First-principles data

| Crystal | Symmetry | System | Method | Result |
|---|---|---|---|---|
| ScCu2Ag2Sn | P-4m2, no. 115 | superlattice with 2/2 periodicity | DFT (PBEsol) | volume per atom 16.8 Å³ per atom |
| Sr3MgSe4 | P4/mmm, no. 123 | - | PET-MAD-S 1.6 (machine-learned potential) | polycrystalline shear modulus in the Voigt-Reuss-Hill approximation 31.97 GPa; E_Hill 78.36 GPa; stiffness matrix element C11 86.49 GPa; stiffness matrix element C12 36.15 GPa; stiffness matrix element C13 18.72 GPa; stiffness matrix element C33 108.2 GPa |
| SrLu2H8 | P4/mmm, no. 123 | - | WC | calculated band gap Eg 0.00 eV |
| ZrNbC | P3m1 | 1 + 1 superlattice | SCAN+rVV10 | heat of formation -0.61 eV/atom |